Computed values

LDA predicts that MnPtPd2 in P4/mmm (remark: doubtful) has a ⟨vF⟩ of 2.951 10⁵ m/s.
PBEsol predicts that Co2Pt2Ni in Imm2 has a DOS near EF (about ±0.2 eV) of 1.128 states/eV per atom, a spin polarization near the Fermi level of -59.61 % and a largest atomic spin magnetic moment of 1.795 μB.
PBEsol gives V2Ir intermetallic in I4/mmm, No. 139 a wavenumber of the lowest-lying optical phonon at the Brillouin zone centre (negative if imaginary) of 184.8 cm⁻¹.
LDA predicts that the gold zinc fluoride Au2Zn2F7 in C2/m, No. 12 (remark: doubtful: it includes the strain energy of another functional's geometry) has a formation enthalpy of -1.6 eV atom⁻¹.
LDA predicts that the cobalt vanadium silicide Co2VSi2 in I4/mmm, No. 139 (remark: without LO-TO splitting) has an ω_max(Γ) of 598 cm⁻¹.
PET-OMAD-S (machine-learned potential) gives ordered Hg0.5Zn0.5S0.25Te0.75 in R3m, No. 160 a Voigt–Reuss–Hill shear modulus of 14.84 GPa, a VRH-averaged elastic modulus E of 40.19 GPa, a C11 of 64.60 GPa, a C12 of 33.89 GPa, a C13 of 33.46 GPa and a C33 of 86.51 GPa.
PBEsol gives the sodium manganese bismuth oxide Na3Mn2BiO6 in C2/m, No. 12 (at 5 gigapascals) a net spin moment of 0.0 μB per atom.
MACE-MPA-0+D3(BJ) (machine-learned potential) gives Zn2SO4 in P2/c, No. 13 a wavenumber of the lowest-lying optical phonon at the Brillouin zone centre (negative if imaginary) of 16.50 cm⁻¹.